{"formula": "loss of SiH3 from cyclo[CH(SiH3)CHCHCHCH](a) to give Cp(a) + SiH3(a) on tetragonal-phase MoSi2 (Si-terminated (112) surface)", "xc": "optB88-vdW//rev-vdW-DF2", "remark": "not checked against measurements; the surface itself rearranges", "reaction energy E_rxn, non-interacting separate adsorbates [eV]": -0.13}
{"formula": "pair of neutral Tc and Cd atoms in vacuum", "case": "screened-to-unscreened ratio of the internuclear potential, for the lowest state found", "xc": "scalar-relativistic r2SCAN", "remark": "not checked against measurements", "Coulomb screening function at an internuclear distance of 0.35 Å": 0.0969, "Coulomb screening function at an internuclear distance of 0.4 Å": 0.0759, "Coulomb screening function at an internuclear distance of 0.45 Å": 0.0609, "Coulomb screening function at an internuclear distance of 0.5 Å": 0.0499, "Coulomb screening function at an internuclear distance of 0.6 Å": 0.0344, "Coulomb screening function at an internuclear distance of 0.7 Å": 0.0233}
{"formula": "bare Cu(111) surface", "case": "reaction Ru(tmm)(CO)3 → Ru(CO)3* + tmm* (Ru(tmm)(CO)3 = tricarbonyl(trimethylenemethane)ruthenium) at a full inhibitor layer of 1-octanethiol (bound by OctSH → C8H17S* + ½ H2; 6.1 per nm²), less one molecule per cell,, 1.48 nm² supercell, gas pressure 10 Pa", "xc": "transition-state theory on rev-vdW-DF2//r2SCAN+rVV10", "remark": "not checked against measurements; from a constrained structure, not a true saddle; the final products' energy is unknown; the inhibitors move aside, over an unknown barrier; with estimated vibrations", "log10 of the net rate per site in s⁻¹ at 150 °C, ignoring competing reactions": -39.1, "log10 of the net rate per site in s⁻¹ at 250 °C, ignoring competing reactions": -31.7, "log10 of the net rate per site in s⁻¹ at 350 °C, ignoring competing reactions": -26.6}
{"formula": "surface reaction H2O_ads → OH_ads + H_ads on Mo(110) with 10.7 × 10¹⁴ cm⁻² of preadsorbed O", "case": "A = 1.12 nm²", "xc": "harmonic transition-state theory on rev-vdW-DF2", "remark": "this method missed its lab check on clean surfaces' barriers; the layer has a lower arrangement that the search missed; counts from the reactant's rearranged layer; any barrier to entering the layer is left out", "log10 of the reactive sticking probability at 300 °C, assuming no blocking by the layer": -2.4}
{"formula": "CH3CO adsorbed on Ru/Si-terminated CsCl-type RuSi(110)", "xc": "rev-vdW-DF2", "remark": "this method missed its lab check", "ΔE_form with CH4, H2O and H2 gases as the energy reference [eV]": 1.87}
{"formula": "reaction Mo((CH3)3CNH)((CH3)3CN)(NH3)* → Mo((CH3)3CN)2(NH3)* + H* on Mo/N-terminated β-Mo2N(001)", "xc": "RPBE//rev-vdW-DF2", "remark": "this method puts whole depositions too far uphill; the program warned about an electronic state", "reaction energy E_rxn, non-interacting separate adsorbates [eV]": -0.13}
{"formula": "amorphous In-Ga-Zn oxide (In:Ga:Zn = 3:1:2)", "case": "O atom (bonded to 2 In and 1 Zn; to 3 In and 1 Zn without the defect; 3.42 Å from the defect) at interstitial H (charge -1; as a hydroxyl; nearest metals Ga at 2.5 Å, In at 2.8 Å, Zn at 2.8 Å, Zn at 3.2 Å and Ga at 3.3 Å)", "xc": "LAK on r2SCAN geometries", "remark": "such values missed their lab check; a learned potential made the glass; it may ionize in a larger cell; metals trap two of the electrons, and in HSE06 such forms are almost never as stable as charge +1", "electric quadrupole coupling constant C_Q of the O-17 nucleus [MHz]": 4.50}
{"formula": "the (012) twin boundary in C54 TiSi2", "case": "with a the shortest axis and c the longest", "xc": "RPBE", "remark": "not checked against measurements", "separation energy [J/m^2]": 2.37}
{"formula": "amorphous InGaZnO_x (In/Ga/Zn molar ratio 1/3/6)", "case": "O atom (bonded to 2 Ga and 1 Zn; 3.51 Å from the defect) at an O vacancy holding one H (charge +1; as H on metal; the missing O was bonded to 1 In, 1 Ga and 1 Zn; nearest metals Ga at 2.0 Å, Zn at 2.3 Å, In at 2.7 Å, Zn at 3.3 Å and Zn at 3.5 Å)", "xc": "DFT (r2SCAN)", "remark": "such values missed their lab check; a learned potential made the glass; includes a lasting rearrangement of the glass", "electric quadrupole coupling constant C_Q of the O-17 nucleus [MHz]": 5.08, "EFG asymmetry parameter η": 0.45}
{"formula": "amorphous-phase InGaZnO4", "case": "O atom (bonded to 1 In and 2 Ga; 3.15 Å from the defect) at an O vacancy (charge 0; the missing O was bonded to 2 Ga and 1 Zn; nearest metals Ga at 1.6 Å, Ga at 1.6 Å, Zn at 2.0 Å, Zn at 3.8 Å and In at 3.8 Å)", "xc": "HSE06 on r2SCAN geometries", "remark": "such values missed their lab check; a learned potential made the glass", "electric quadrupole coupling constant C_Q of the O-17 nucleus [MHz]": 5.85}
{"formula": "Al(C2H5)F* → Al(C2H5)* + F* on the Al-terminated RuAl(100) surface", "xc": "rev-vdW-DF2", "remark": "this method missed its lab check", "activation energy (E_a) relative to the adsorbed reactant state [eV]": 0.81}
{"formula": "vapor-phase conversion of RhCl(CO) into Rh(NH2)2Cl(CO) via N2H4 oxidative addition", "xc": "transition-state theory with Eckart tunneling on r2SCAN-D4//ωB97X-D3(BJ)", "remark": "the same calculation in ωB97M-V missed its lab check on rates; part of the path wasn't followed, so the barrier may be higher; needs a change of spin, so may be far slower; a far lower saddle may exist; may be far slower at low pressure; another path may be far faster", "triplet-channel log₁₀[k_∞(100 °C)/(cm³ molecule⁻¹ s⁻¹)]": -14.3, "triplet-channel log₁₀[k_∞(200 °C)/(cm³ molecule⁻¹ s⁻¹)]": -14.1, "triplet-channel log₁₀[k_∞(300 °C)/(cm³ molecule⁻¹ s⁻¹)]": -13.9, "triplet-channel log₁₀[k_∞(400 °C)/(cm³ molecule⁻¹ s⁻¹)]": -13.7}